First-principles data

freestanding (110)-oriented rutile TiO2 (P42/mnm) film 6 cation layers thick, 2×1 lateral cell (38 Å²), no adsorbates, 1 substitutional Be at Ti sites and 1 V_O, dopants in the subsurface cation layer by r2SCAN+rVV10 (remark: not checked against measurements) → solution energy (taking up wurtzite BeO and giving off rutile TiO2) 2.347 eV per Be, ΔE_vac(doped) − ΔE_vac(undoped) with ΔE_vac taken as dopant-side face minus far face 0.06 eV
aq. reaction producing Sn(OH)3(NH2) + SnF3(OH) from H2O + Sn(OH)3(NHSnF3), undissociated solutes at 1 mol L⁻¹ in pure water, no explicit solvent molecules by ωB97M-V/C-PCM//B3LYP-D4 (remark: checked against only a few measurements) → ΔG at 25 °C -8.9 kJ mol⁻¹
otherwise Cl-covered Si(001)-2×1, reaction F* + H* → HF(g) (recombinative desorption) at the two atoms of one dimer (Ge-F and Ge-H), 2.36 nm² cell by r2SCAN+rVV10 → zero-point correction to the activation barrier -0.09 eV, zero-point correction to the reaction energy to the separated products -0.02 eV
ordered Hf0.5Zr0.5O2 (space group Pc), (H_i + Y_Zr) complex, polar orthorhombic phase, Hf and Zr in alternate (001) planes, charge -1, spin 1/2, about C1 symmetry, nucleus: O with 1 H at 1.01 Å, 2 Hf at 2.11 to 2.25 Å and 1 Y at 2.36 Å, 3.32 Å from the atom with the most spin by DD-PBE0 on HSE06 geometries (remark: this charge is never the stable one) → isotropic hyperfine parameter a for ¹⁷O -83.2 MHz, anisotropic part b of the ¹⁷O hyperfine interaction (A∥ = a_iso + 2b) -11.5 MHz, quadrupolar coupling constant χ of oxygen-17 -6.11 MHz, N↑ − N↓ in the atom's Voronoi cell 0.070 electrons
interstitial O near the monoclinic HfO2(001)/amorphous SiO2 interface, position 5.5 Å into a-SiO2 from interface 1, 1 O nearest neighbours at charge +2, 2 Si nearest neighbours at charge -2, EF at the top of the m-HfO2 valence band, chemical potential set by O2 molecules by hybrid DFT (HSE06) (remark: one site in one model; the defect moves or rebonds away from this site; not checked against measurements) → E_f (q = 0) 1.15 eV
surface reaction AlH2(CH3)* → AlH(CH3)* + H* over η2-CuAl(001) (Al/Cu termination, b < c < a setting) by harmonic transition-state theory on r2SCAN+rVV10//rev-vdW-DF2 (remark: the same calculation in rev-vdW-DF2 missed its lab check on barriers) → log10(kf/s⁻¹) at 200 °C 5.9, log10(kf/s⁻¹) at 300 °C 7.2, log10(kf/s⁻¹) at 400 °C 8.2, log10(k_rev/s⁻¹) at 300 °C, per site at unit coverages 9.5, log10 of the reaction probability per gas-surface collision at 300 °C 0.0
Si(111), with one OH on each top Si atom, ordered monolayer of the silanetriol C4H12O3Si (O-H* + R-Si(OH)3 → O-Si(OH)2R* + H2O, R = butyl), Γ = 3.91 molecules nm⁻², 2/cell by r2SCAN+rVV10 on rev-vdW-DF2 geometries (remark: this kind of calculation missed its lab check; such changes were mostly too negative; the silanes aren't cross-linked) → WF shift vs. uncoated substrate (flat-band vacuum-level step) 0.40 eV
non-crystalline In-Ga oxide of metal composition In:Ga = 1:5, Ga atom (bonded to 5 O; to 4 O without the defect; 2.63 Å from the defect) at interstitial H (charge +1; as a hydroxyl; nearest metals Ga at 2.5 Å, Ga at 2.6 Å, In at 2.8 Å, Ga at 2.8 Å and Ga at 2.8 Å) by DFT (r2SCAN) (remark: not checked against measurements; a learned potential made the glass; includes a lasting rearrangement of the glass; without the cell's charged background, about 0.2 eV higher per unit of positive charge; with the core hole its sign may differ) → initial-state Ga 1s core-level shift (CLS) from the mean Ga binding energy in the defect-free film 0.15 eV, initial-state Ga 1s core-level binding energy shift relative to the same atom in the defect-free structure -0.10 eV
ZrCp(NMe2)3 adsorbed on bare bixbyite Y2O3(111), molecularly adsorbed at 0.52 per nm² by r2SCAN+rVV10 → adsorption-induced deformation energy of the surface 0.98 eV, adsorbate contribution to the deformation energy 2.68 eV, E_int between the deformed adsorbate and surface -6.59 eV, nonlocal dispersion component of E_ads -1.01 eV
amorphous InGaZnO_x (In/Ga/Zn molar ratio 4/1/1), O atom (bonded to 2 In and 2 Zn; 2.76 Å from the defect) at interstitial H (charge -1; as H on metal; nearest metals In at 1.8 Å, In at 2.1 Å, Zn at 3.0 Å, In at 3.1 Å and In at 3.4 Å) by LAK on r2SCAN geometries (remark: such values missed their lab check; a learned potential made the glass; usually not the lowest form at this charge) → C_Q (e²qQ/h) of ¹⁷O 0.88 MHz
MgZnSe2 (space group P-4m2), W on Zn's site, an ordered alloy, with the pure elements as reservoirs by r2SCAN+rVV10 with HSE06 band edges (remark: not checked against measurements) → defect formation energy at mid-gap 4.22 eV, equilibrium charge state for a mid-gap Fermi level 1 e
hydroxylated α-Al2O3(0001) surface (15.3 bridging OH nm⁻²), reaction O-H* + (O)2SiHCl* → (O)3SiH* + HCl (later ligand exchange; following O-H* + SiHCl3 → O-SiHCl2* + HCl and then O-H* + O-SiHCl2* → (O)2SiHCl* + HCl; the grafted Si is bonded to two O of the surface), 1.37 nm² simulation cell by r2SCAN+rVV10 (remark: this method missed its lab check on barriers; the saddle covers only part of the step) → barrier height 0.75 eV, overall energy barrier including desorption (largest rise from any state to a later one) 0.89 eV